DFT results

Formula, Symmetry, System, Theory, Remark, Result
RbHg2, "Imma, #74", "r2SCAN structure, axes a < b < c", hybrid DFT (HSE06), -, "a-axis ρ₀λ figure of merit in the constant-mean-free-path approximation 19.4 ×10⁻¹⁶ Ω m²; ρ₀λ product along b (constant mean free path approximation) 19.9 ×10⁻¹⁶ Ω m²; resistivity–mean free path product for transport along c, constant-λ approximation 27.9 ×10⁻¹⁶ Ω m²; resistivity × mean free path (constant MFP, based on direction-averaged conductivity) 21.8 ×10⁻¹⁶ Ω m²"
Pt5CdAs, P4/mmm, r2SCAN structure, DFT (r2SCAN), -, "a-axis ρ₀λ figure of merit in the constant-mean-free-path approximation 15.4 ×10⁻¹⁶ Ω m²; resistivity–mean free path product for transport along c, constant-λ approximation 15.4 ×10⁻¹⁶ Ω m²; resistivity × mean free path (constant MFP, based on direction-averaged conductivity) 15.4 ×10⁻¹⁶ Ω m²"
Mn5Si3-type Zr5Si3, "P6_3/mcm, #193", r2SCAN structure, DFT (r2SCAN), -, "a-axis ρ₀λ figure of merit in the constant-mean-free-path approximation 32.3 ×10⁻¹⁶ Ω m²; resistivity–mean free path product for transport along c, constant-λ approximation 18.7 ×10⁻¹⁶ Ω m²; resistivity × mean free path (constant MFP, based on direction-averaged conductivity) 26.0 ×10⁻¹⁶ Ω m²"
MnP-type IrSi, Pnma, -, TASK, not checked against measurements; the lattice has imaginary phonons at 295 K in one or more functionals, "a-axis ρ₀λ figure of merit in the constant-mean-free-path approximation 67.0 ×10⁻¹⁶ Ω m²; ρ₀λ product along b (constant mean free path approximation) 8.06 ×10⁻¹⁶ Ω m²; resistivity–mean free path product for transport along c, constant-λ approximation 25.5 ×10⁻¹⁶ Ω m²; directionally averaged resistivity–mean free path product, constant-λ approximation 16.8 ×10⁻¹⁶ Ω m²"
LaCuPb, "P6_3/mmc, #194", r2SCAN structure, LAK, -, "a-axis ρ₀λ figure of merit in the constant-mean-free-path approximation 51.7 ×10⁻¹⁶ Ω m²; resistivity–mean free path product for transport along c, constant-λ approximation 93.1 ×10⁻¹⁶ Ω m²; resistivity × mean free path (constant MFP, based on direction-averaged conductivity) 60.7 ×10⁻¹⁶ Ω m²"
perovskite-type ScRh3B, -, r2SCAN structure, r2SCAN+SOC, -, ρ₀λ figure of merit in the constant-mean-free-path approximation 12.5 ×10⁻¹⁶ Ω m²
Zr5AlPb3, "P6_3/mcm, #193", r2SCAN structure, DFT (r2SCAN), -, "a-axis ρ₀λ figure of merit in the constant-mean-free-path approximation 39.9 ×10⁻¹⁶ Ω m²; resistivity–mean free path product for transport along c, constant-λ approximation 12.5 ×10⁻¹⁶ Ω m²; resistivity × mean free path (constant MFP, based on direction-averaged conductivity) 23.1 ×10⁻¹⁶ Ω m²"
Hf3Au2Al, "Fd-3m, #227", r2SCAN structure, DFT (PBEsol), -, ρ₀λ figure of merit in the constant-mean-free-path approximation 30.6 ×10⁻¹⁶ Ω m²
La2Rh3Si5, "Ibam, #72", "r2SCAN structure, axes c < a < b", r2SCAN+SOC, -, "a-axis ρ₀λ figure of merit in the constant-mean-free-path approximation 36.7 ×10⁻¹⁶ Ω m²; ρ₀λ product along b (constant mean free path approximation) 26.1 ×10⁻¹⁶ Ω m²; resistivity–mean free path product for transport along c, constant-λ approximation 20.2 ×10⁻¹⁶ Ω m²; resistivity × mean free path (constant MFP, based on direction-averaged conductivity) 26.0 ×10⁻¹⁶ Ω m²"
Pd2Be, "I4/mmm, #139", r2SCAN structure, r2SCAN+SOC, -, "a-axis ρ₀λ figure of merit in the constant-mean-free-path approximation 8.73 ×10⁻¹⁶ Ω m²; resistivity–mean free path product for transport along c, constant-λ approximation 10.1 ×10⁻¹⁶ Ω m²; resistivity × mean free path (constant MFP, based on direction-averaged conductivity) 9.14 ×10⁻¹⁶ Ω m²"
LaAlGe, I41md, r2SCAN structure, hybrid DFT (HSE06), "its Fermi surface is small, so slight doping could change this greatly; this method found a gap on its coarse mesh, which may be false", "a-axis ρ₀λ figure of merit in the constant-mean-free-path approximation 138 ×10⁻¹⁶ Ω m²; resistivity–mean free path product for transport along c, constant-λ approximation 204 ×10⁻¹⁶ Ω m²; resistivity × mean free path (constant MFP, based on direction-averaged conductivity) 155 ×10⁻¹⁶ Ω m²"
LaNiPO, "P4/nmm, #129", r2SCAN structure, DFT (r2SCAN), -, "a-axis ρ₀λ figure of merit in the constant-mean-free-path approximation 11.4 ×10⁻¹⁶ Ω m²; resistivity–mean free path product for transport along c, constant-λ approximation 1770 ×10⁻¹⁶ Ω m²; resistivity × mean free path (constant MFP, based on direction-averaged conductivity) 17.1 ×10⁻¹⁶ Ω m²"